Calculated properties

Crystal & Space group & Theory & DOS near E_F (about ±0.4 eV) [states/eV per atom] & Largest normal-mode wavenumber at the simulation cell's Brillouin-zone center [1/cm] & Excess enthalpy over a mechanical mixture of P4/nmm YTiGe and P4/nmm YTiSi [meV atom⁻¹] \\
\hline
tetragonal Ge3SiTi4Y4 & I4mm & r2SCAN & 0.930 & 294.4 & -0.217 \\